Computed values

Q: What does PET-MAD, harmonic (on a structure that the potential relaxed and DFT didn't) give for LaMg<sub>2</sub>Pt<sub>2</sub> in #139 (element: La)?
A: The lowest optical phonon at Γ (negative if imaginary) by a learned potential is 74 cm⁻¹, the highest phonon at Γ without the LO shift by a learned potential is 331 cm⁻¹, the lowest phonon among the waves that double the cell (negative if imaginary) by a learned potential is 30 cm⁻¹, the most imaginary phonon (negative, or 0 if there is none) by a learned potential is 0 cm⁻¹, the top of the phonon spectrum by a learned potential is 347 cm⁻¹ and the mean phonon frequency by a learned potential is 150 cm⁻¹.

Task: estimate the DFT-HSE06 result for AgBr<sub>6</sub>In<sub>2</sub>Sb in #225.
Answer: computed band gap 1.42 eV

Task: estimate the DFT-r2SCAN result for BaGeP2S6 in P21.
Answer: largest longitudinal piezoelectric stress coefficient 0.54 C/m², largest longitudinal piezoelectric strain coefficient 17.4 pC/N, largest longitudinal piezoelectric voltage coefficient 142.8 mV m/N, largest piezoelectric shear coefficient 19.2 pC/N, hydrostatic piezoelectric coefficient 5.3 pC/N and largest coupling of a longitudinal thickness vibration 6.0 %

Q: What does DFT-HSE06 give for diniobium pentoxide in #3?
A: The computed band gap is 3.75 eV.
In the lab, Nb2O5 (phase not stated) shows a band gap of 3.48 eV.

Task: estimate the phonons alone in r2SCAN, at 300 K result for CaNiZnSi2 in I-4m2.
Answer: mean free path of electrons at 300 K in r2SCAN 12.5 nm

Q: What does r2SCAN, of the electrons alone, at long wavelengths give for La<sub>17</sub>O<sub>48</sub>Sc<sub>15</sub> in #2?
A: The birefringence is 0.044.

Q: What does DFT-r2SCAN give for Bi<sub>2</sub>BrLaO<sub>4</sub> in #123?
A: The net magnetic moment is 0.00 μB per atom.

Task: estimate the DFT-PBE result for InPtV in #216.
Answer: volume 19.3 Å³ per atom